Simulation summary

When Ru2Al3 in amorphous form (rapidly cooled from the melt, vibrations excluded) is calculated with PBEsol + Kubo-Greenwood (remark: the same calculation in r2SCAN missed its lab check on glasses; the true value may be far higher, owing to localization; a learned potential made the glass), the residual resistivity ρ0 is 316 uOhm cm. When the reaction SiMe2(tBu)(NMe2) → SiMe2(tBu)* + NMe2* (SiMe2(tBu)(NMe2) = (tert-butyl)(dimethylamino)dimethylsilane) on clean ruthenium (0001) surface (A = 1.01 nm² per cell) is calculated with optB88-vdW//r2SCAN+rVV10 (remark: not checked against measurements), the annealed-surface reaction energy, separated reactants to adsorbed products is -1.76 eV. When the surface reaction SiF3N(CH3)2_ads → N(CH3)2_ads + SiF3_ads on tetragonal MoSi2(112), Si termination is calculated with rev-vdW-DF2 (remark: not checked against measurements), the ΔE_rxn (species adsorbed separately) is -0.59 eV. We ran PBEsol on HSE06 geometries on interstitial rhenium in silicon (charge 0, spin 1/2, about D2 symmetry, nucleus: Si with 4 Si at 2.35 to 2.39 Å and 1 Re at 2.72 Å, 2.72 Å from the atom with the most spin, mean of 2 alike, the higher in isotropic coupling's size of 2 such) (remark: not a gapped ground state in this method; sensitive to the k-mesh; rough, as it's sensitive to the k-mesh; the isotropic part lacks core polarization) and found that its Si-29 contact hyperfine constant is 4.05 MHz and its ²⁹Si dipolar hyperfine coupling T (A∥ = a_iso + 2T) is -0.11 MHz. When the aqueous reaction HCl + GeF(OH)3 → HF + GeCl(OH)3 (undissociated molecules at 1 mol/L in pure water, no explicit solvent) is calculated with PBE0-D3(BJ)/SMD//B3LYP-D4 (remark: checked against only a few measurements; the continuum hydrates HF too weakly), the G(products) − G(reactants) at 25 °C is -10.8 kJ/mol. We ran rev-vdW-DF2 on the reaction MoO2Br2* → MoO2Br* + Br* on Mo/N-terminated β-Mo2N(001) (remark: it probably has a faster way to split) and found that its r(Mo···Br) of the scissile bond in the transition structure is 3.31 angstrom, its ν_imag of the transition state (magnitude, slab frozen) is 49 1/cm, its net QTAIM charge on the adsorbate in the transition state is -1.55 e and its ΔZPE‡ (forward) is -0.01 eV. We ran r2SCAN+rVV10 on GaMe3 adsorbed on bare β-Si3N4(0001) (coverage 0.67 per nm², reacted: split into Ga (on N) and 3 × CH3 (on Si), 3 Ga-C bonds opened) (remark: the surface is metastable, as it has a lower form) and found that its summed Bader charge over the original adsorbate atoms is -0.51 e and its adsorption-induced change in vacuum level, ΔE_vac is -0.53 eV. We ran r2SCAN+rVV10 on one H2O molecule in amorphous Al2SiO5 (at one cell's bottleneck, in a ring of 4 Al, 2 Si and 6 O atoms, centred 1.58 Å from the nearest atom of the undisturbed glass, closest contact H to O 1.35 Å, at the transition state) (remark: a learned potential made the glass; for the intact gas, which may also react with the glass; a lower path may be missing) and found that its total Bader charge of the molecule is -0.08 e, its largest bond distance within the molecule is 1.030 angstrom, its maximum displacement magnitude among the glass matrix atoms is 0.82 angstrom and its host strain energy is 1.76 eV. We ran B2GP-PLYP-D3(BJ)//ωB97X-D3(BJ) on the gas-phase dissociative electron attachment e⁻ + n-Si4H10 → Si2H5⁻ + Si2H5 (parent molecule: tetrasilane) (remark: not checked against measurements) and found that its reaction threshold energy from thermochemistry at 0 K is 1.44 eV. When Al(CH3)Cl2* on Al-terminated RuAl(100) is calculated with detailed balance with unit sticking on r2SCAN+rVV10//rev-vdW-DF2 (remark: the same calculation in rev-vdW-DF2 missed its lab check on binding energies), the log10 k_des (s⁻¹) at 200 °C is -6.1, the log10 k_des (s⁻¹) at 300 °C is -2.0 and the log10 k_des (s⁻¹) at 400 °C is 0.9. We ran CCSD(T)//ωB97X-D3(BJ) on the gas-phase dissociation GeH2(NMe3) → GeH(NMe3) + H (remark: not checked against measurements) and found that its bond strength (BDE, 0 K) is 3.05 eV. When bis(ethylcyclopentadienyl)ruthenium adsorbed on a full inhibitor layer of acetic acid (bound by AcOH → C2H3O2* + ½ H2; 5.6 per nm²) on clean TiN(100) (A = 1.78 nm² per cell) is calculated with optB88-vdW//r2SCAN+rVV10 (remark: not checked against measurements), the energy of molecular adsorption, with negative values meaning bound is -0.76 eV. When the reaction SiH4* → SiH3* + H* on Mo(110) precovered with 3.6 Br per nm² (1.12 nm² cell) is calculated with rev-vdW-DF2 (remark: this method missed its lab check on clean surfaces' barriers; the clean surface's value is doubtful), the difference in gas-referenced transition-state energy between the covered and clean surfaces (covered − clean) is 0.31 eV. We ran scalar-relativistic LDA on a free pair of neutral lithium and rhenium atoms (lowest-energy electronic solution found, head-on encounter, energy as ECM) (remark: not checked against measurements) and found that its r_min(E = 300 eV) is 0.533 angstrom, its r_min(E = 1000 eV) is 0.3498 angstrom and its r_min(E = 3000 eV) is 0.2198 angstrom. We ran RPBE on epitaxial V strained to the in-plane lattice of Au(111) (remark: the same calculation in r2SCAN+rVV10 missed its lab check on wetting) and found that its film growth energy per atom for ML 1 with unstrained bulk metal as the reference (negative sign = wetting) is 1.20 eV, its differential formation energy per atom of monolayer 2 (reference: unstrained bulk metal) is -0.28 eV, its differential formation energy per atom of monolayer 3 (reference: unstrained bulk metal) is 0.26 eV, its excess surface energy of the monolayer-covered substrate over the bare substrate, bulk-metal reference is 2.52 J/m2, its Eb per atom at 1 ML vs. free atoms (positive = bound) is 3.63 eV and its overlayer-to-subsurface energy difference per atom, E_sub − E_surf, for the first ML capped by one substrate layer is -0.87 eV. We ran ωB97X-D3(BJ) on the proton-transfer transition state of the gas-phase ligand exchange NbCl5 + HN(CH3)2 → Nb(N(CH3)2)Cl4 + HCl (singlet reaction channel) and found that its magnitude of the imaginary vibrational frequency is 577 1/cm and its net Hirshfeld charge on the first reactant moiety is -0.06 e.